Simulation summary

PbThI6 in P-31c was studied in r2SCAN+rVV10, where its volumetric mass density equals 5.62 g/cm³, its E<sub>compound</sub> − E<sub>competing</sub> phases equals 39 meV atom⁻¹ and its cohesive energy (E<sub>coh</sub>) equals 3.38 eV per atom.

NpCdPb<sub>2</sub> in P4/mmm, tetragonal was studied in r²SCAN, where its volumetric mass density equals 11.69 g/cm³, its cohesive energy (E<sub>coh</sub>) equals 3.02 eV per atom and its density of states at the Fermi level equals 0.577 per eV per atom.

cubic vanadium nitride was studied in r2SCAN+rVV10, where its volumetric mass density equals 6.09 g/cm³, its E<sub>compound</sub> − E<sub>competing</sub> phases equals 141 meV atom⁻¹, its cohesive energy (E<sub>coh</sub>) equals 6.16 eV per atom and its density of states at the Fermi level equals 0.79 per eV per atom. Experiment gives it a density of 6.102 g/cm³ (B1 rock-salt, calculated from X-ray lattice constant) and a cohesive energy of 6.24 eV per atom (cubic, atomization enthalpy at 298 K, thermochemical cycle).

BaHfN<sub>2</sub> in P4/nmm, tetragonal was studied in PBEsol, where its volumetric mass density equals 8.15 g/cm³.

BaPuN<sub>2</sub> in R-3m, rhombohedral was studied in r²SCAN, where its volumetric mass density equals 9.49 g/cm³, its E<sub>compound</sub> − E<sub>competing</sub> phases equals 21 meV atom⁻¹, its cohesive energy (E<sub>coh</sub>) equals 4.89 eV per atom and its density of states at the Fermi level equals 0.06 per eV per atom.

Within r2SCAN+rVV10, Rb<sub>3</sub>BN<sub>2</sub> in I4/mmm, tetragonal is found to have a volumetric mass density of 3.71 g/cm³, an E<sub>compound</sub> − E<sub>competing</sub> phases of 53 meV atom⁻¹ and a cohesive energy (E<sub>coh</sub>) of 3.57 eV per atom.

Within r²SCAN, MgPdAs in F-43m is found to have a volumetric mass density of 6.21 g/cm³, a cohesive energy (E<sub>coh</sub>) of 3.49 eV per atom and a density of states at the Fermi level of 0.46 per eV per atom.

Within r²SCAN, KCaBi<sub>2</sub>O<sub>6</sub> in Pmc2<sub>1</sub>, orthorhombic is found to have a volumetric mass density of 6.79 g/cm³, a cohesive energy (E<sub>coh</sub>) of 4.09 eV per atom and a density of states at the Fermi level of 0.112 per eV per atom.

Within r²SCAN, LuCu<sub>3</sub>S<sub>3</sub> in R-3, rhombohedral is found to have a volumetric mass density of 6.46 g/cm³, an E<sub>compound</sub> − E<sub>competing</sub> phases of 8 meV atom⁻¹ and a cohesive energy (E<sub>coh</sub>) of 4.53 eV per atom. In the lab, LuCu3S3 (trigonal, P-3) shows a density of 6.47 g/cm³ (X-ray).

SrPaF<sub>7</sub> in P2<sub>1</sub>/m, monoclinic was studied in r²SCAN, where its volumetric mass density equals 5.67 g/cm³, its E<sub>compound</sub> − E<sub>competing</sub> phases equals -3 meV atom⁻¹ and its cohesive energy (E<sub>coh</sub>) equals 5.73 eV per atom.

Ac<sub>4</sub>Ir<sub>16</sub>B<sub>16</sub>H in P1, triclinic (spin polarization neglected) was studied in r²SCAN, where its volumetric mass density equals 14.19 g/cm³, its cohesive energy (E<sub>coh</sub>) equals 6.75 eV per atom and its density of states at the Fermi level equals 0.253 per eV per atom.

Within r2SCAN+rVV10, LiTl<sub>3</sub>Cl<sub>6</sub> in Fm-3m, cubic is found to have a volumetric mass density of 5.38 g/cm³, an E<sub>compound</sub> − E<sub>competing</sub> phases of 18 meV atom⁻¹ and a cohesive energy (E<sub>coh</sub>) of 2.95 eV per atom.

Within PBE, KBaPt in Cmcm, orthorhombic is found to have a volumetric mass density of 4.89 g/cm³, an E<sub>compound</sub> − E<sub>competing</sub> phases of 103 meV atom⁻¹, a cohesive energy (E<sub>coh</sub>) of 3.19 eV per atom and a density of states at the Fermi level of 0.52 per eV per atom.

Within r²SCAN, Cs<sub>3</sub>SbO<sub>4</sub> in Pmmn, orthorhombic is found to have a volumetric mass density of 4.75 g/cm³, an E<sub>compound</sub> − E<sub>competing</sub> phases of 7 meV atom⁻¹ and a cohesive energy (E<sub>coh</sub>) of 3.70 eV per atom.

Within r²SCAN, scheelite-type potassium pertechnetate in I4<sub>1</sub>/a, tetragonal is found to have a volumetric mass density of 3.31 g/cm³, an E<sub>compound</sub> − E<sub>competing</sub> phases of -157 meV atom⁻¹ and a cohesive energy (E<sub>coh</sub>) of 4.93 eV per atom.

Within r²SCAN, La<sub>2</sub>PtGe in P4/mmm, tetragonal is found to have a volumetric mass density of 8.90 g/cm³, an E<sub>compound</sub> − E<sub>competing</sub> phases of 182 meV atom⁻¹, a cohesive energy (E<sub>coh</sub>) of 5.30 eV per atom and a density of states at the Fermi level of 0.51 per eV per atom.

Within r²SCAN, CaHfZrPd<sub>2</sub> in I4mm, tetragonal is found to have a volumetric mass density of 8.37 g/cm³, an E<sub>compound</sub> − E<sub>competing</sub> phases of -5 meV atom⁻¹, a cohesive energy (E<sub>coh</sub>) of 5.07 eV per atom and a density of states at the Fermi level of 0.53 per eV per atom.

Pt7ThO16 in P-1 was studied in r²SCAN, where its volumetric mass density equals 11.19 g/cm³, its E<sub>compound</sub> − E<sub>competing</sub> phases equals 102 meV atom⁻¹ and its cohesive energy (E<sub>coh</sub>) equals 4.74 eV per atom.

Pd<sub>5</sub>CdP in P4/mmm, tetragonal was studied in r²SCAN, where its volumetric mass density equals 10.35 g/cm³, its E<sub>compound</sub> − E<sub>competing</sub> phases equals -32 meV atom⁻¹, its cohesive energy (E<sub>coh</sub>) equals 4.06 eV per atom and its density of states at the Fermi level equals 0.30 per eV per atom.

Within r²SCAN, SrSm<sub>2</sub>S<sub>2</sub>F<sub>4</sub> in P4/nmm, tetragonal is found to have a volumetric mass density of 5.50 g/cm³.

rubidium zinc fluoride in P6<sub>3</sub>/mmc, hexagonal was studied in r²SCAN, where its volumetric mass density equals 4.29 g/cm³, its E<sub>compound</sub> − E<sub>competing</sub> phases equals 67 meV atom⁻¹ and its cohesive energy (E<sub>coh</sub>) equals 3.72 eV per atom.

Within r²SCAN, RbYO2 in I-42d is found to have a volumetric mass density of 3.92 g/cm³ and a cohesive energy (E<sub>coh</sub>) of 5.43 eV per atom.

Within r²SCAN, Li2NiF4 in Cmmm is found to have a volumetric mass density of 3.49 g/cm³, an E<sub>compound</sub> − E<sub>competing</sub> phases of 52 meV atom⁻¹ and a cohesive energy (E<sub>coh</sub>) of 4.34 eV per atom. Measurements on Li2NiF4 (inverse spinel, Fd-3m) find a density of 3.44 g/cm³.

Within r²SCAN, GaHf<sub>11</sub>N<sub>12</sub> in P-3m1, trigonal is found to have a volumetric mass density of 12.61 g/cm³, an E<sub>compound</sub> − E<sub>competing</sub> phases of 61 meV atom⁻¹, a cohesive energy (E<sub>coh</sub>) of 7.20 eV per atom and a density of states at the Fermi level of 0.13 per eV per atom.

Within r²SCAN, NaHf<sub>4</sub>Sn<sub>2</sub>Si in I4/mcm, tetragonal (spin polarization neglected) is found to have a volumetric mass density of 10.08 g/cm³, a cohesive energy (E<sub>coh</sub>) of 5.15 eV per atom and a density of states at the Fermi level of 0.642 per eV per atom.

Within r2SCAN+rVV10, ZrAsSe in P4/nmm is found to have a volumetric mass density of 6.90 g/cm³, a cohesive energy (E<sub>coh</sub>) of 5.14 eV per atom and a density of states at the Fermi level of 0.349 per eV per atom.

Within r²SCAN, ThRu3C in Pm-3m is found to have a volumetric mass density of 12.18 g/cm³, an E<sub>compound</sub> − E<sub>competing</sub> phases of -40 meV atom⁻¹, a cohesive energy (E<sub>coh</sub>) of 6.78 eV per atom and a density of states at the Fermi level of 0.38 per eV per atom.

TaW<sub>3</sub>B<sub>4</sub> in Amm2, orthorhombic was studied in r²SCAN, where its volumetric mass density equals 15.27 g/cm³, its E<sub>compound</sub> − E<sub>competing</sub> phases equals 7 meV atom⁻¹, its cohesive energy (E<sub>coh</sub>) equals 7.58 eV per atom and its density of states at the Fermi level equals 0.32 per eV per atom.

YRh<sub>4</sub>B<sub>4</sub> in P4<sub>2</sub>/nmc, tetragonal was studied in r²SCAN, where its volumetric mass density equals 8.64 g/cm³, its E<sub>compound</sub> − E<sub>competing</sub> phases equals 17 meV atom⁻¹, its cohesive energy (E<sub>coh</sub>) equals 6.27 eV per atom and its density of states at the Fermi level equals 0.47 per eV per atom.

Cu<sub>2</sub>ScS<sub>2</sub> in P-3m1, trigonal was studied in r2SCAN+rVV10, where its volumetric mass density equals 5.10 g/cm³, its E<sub>compound</sub> − E<sub>competing</sub> phases equals 326 meV atom⁻¹, its cohesive energy (E<sub>coh</sub>) equals 4.60 eV per atom and its density of states at the Fermi level equals 0.55 per eV per atom.

Within r²SCAN, NbSiSb in Pnma is found to have a volumetric mass density of 7.30 g/cm³, an E<sub>compound</sub> − E<sub>competing</sub> phases of 73 meV atom⁻¹, a cohesive energy (E<sub>coh</sub>) of 4.94 eV per atom and a density of states at the Fermi level of 0.16 per eV per atom.

Within r²SCAN, Pr<sub>2</sub>YPt<sub>2</sub> in C2/m, monoclinic is found to have a volumetric mass density of 9.51 g/cm³, an E<sub>compound</sub> − E<sub>competing</sub> phases of 33 meV atom⁻¹ and a density of states at the Fermi level of 0.80 per eV per atom.